DFT results

* α-cristobalite SiO2(101) with 4.9 single silanols per nm², band of the Si-O stretch of OH bonded to Si (mixed with the motion of the slab's own bonds; the higher in wavenumber of 2 such; 2 modes per cell) at the reacting site before the step O-HfCl3* + N2H4 → O-HfCl2(NHNH2)* + HCl (earlier: HfCl4 binds at O-H and loses Cl as HCl), 1.6 nm² cell: rev-vdW-DF2 (remark: not checked against measurements) IR band intensity per simulation cell (electric field along the surface normal) 2.8 km/mol
* (0001)-oriented β-Si<sub>3</sub>N<sub>4</sub> with 6.0 NH<sub>2</sub> and 6.0 NH surface species per nm², band of the twist of NH2 bonded to Hf and Si (mixed with the wag of NH2 bonded to Hf and Si; the higher in wavenumber of 2 such; one mode per cell) at the reacting site after the step N-HfCl2(NH2)* + NH3 → N-HfCl(NH2)2* + HCl (earlier: HfCl4 binds at N-H and loses Cl as HCl, then NH3 replaces the grafted group's Cl with NH2, releasing HCl), computational cell 1.5 nm² in area: rev-vdW-DF2 (remark: not checked against measurements; the product may have lower forms) IR band intensity per simulation cell (electric field along the surface normal) 4.4 km/mol
* (2×1)-reconstructed Si(100) surface with each dimer atom capped by a single H, band of the antisymmetric C-H stretch of CH3 bonded to Si (6 modes per cell) at the reacting site after the step Si-H* + SiMe3(NMe2) → Si-SiMe3* + HNMe2, computational cell 1.2 nm² in area: r2SCAN+rVV10 (remark: not checked against measurements; the product may have lower forms) IR band intensity per simulation cell (electric field along the surface normal) 16 km/mol
* H-covered Ge(001)-2×1, with its top layer of Si, band of the Si-H stretch of SiH2 bonded to two Ge (4 modes per cell) at the reacting site before the step H* + H* → H2(g) (with both atoms from the first of two neighbouring top atoms that aren't dimerised (SiH-H and SiH-H); each site atom also has an outer H), computational cell 2.6 nm² in area: r2SCAN+rVV10 (remark: not checked against measurements) IR band intensity per simulation cell (electric field along the surface normal) 33 km/mol
* a-InGaZnO<sub>4</sub> (6.9 OH/nm²), band of the rock of CH3 bonded to Si (the higher in wavenumber of 2 such; 2 modes per cell) at the reacting site after the step O-H* + O-SiMe2(NMe2)* → (O)2SiMe2* + HNMe2 (earlier: SiMe2(NMe2)2 binds at O-H and loses NMe2 as HNMe2), computational cell 1.2 nm² in area: r2SCAN+rVV10 (remark: not checked against measurements; one small patch, and a learned potential made the glass; the product may have lower forms) IR band intensity per simulation cell (electric field along the surface normal) 2.1 km/mol
* ruthenium(0001) carrying a quarter monolayer of oxygen in hcp hollows, (2×2), band of the symmetric Ru-O stretch of O bonded to Hf and two Ru (one mode per cell) at the reacting site after the step HfCl4 → HfCl3* + Cl*, computational cell 1.0 nm² in area: DFT-PBEsol (remark: not checked against measurements; the product may have lower forms) IR band intensity per simulation cell (electric field along the surface normal) 11 km/mol
* bare (111) surface of bixbyite In<sub>2</sub>O<sub>3</sub>, band of the Mo-Cl stretch of Cl bonded to Mo (one mode per cell) at the reacting site after the step MoO2Cl2 → MoO2Cl* + Cl*, computational cell 1.8 nm² in area: rev-vdW-DF2 (remark: not checked against measurements; other bonds also changed, which the equation doesn't show; the product may have lower forms) IR band intensity per simulation cell (electric field along the surface normal) 64 km/mol
* (0001)-oriented SiC (4H polytype) with one hydrogen atom bonded to each uppermost silicon atom, band of the rock of CH3 bonded to N (mixed with the antisymmetric deformation of CH3 bonded to N; the highest in wavenumber of 3 such; 3 modes per cell) at the reacting site after the step Si-H* + Hf(NMe2)4 → Si-Hf(NMe2)3* + HNMe2, computational cell 1.0 nm² in area: rev-vdW-DF2 (remark: not checked against measurements; the product may have lower forms) IR band intensity per simulation cell (electric field along the surface normal) 5.3 km/mol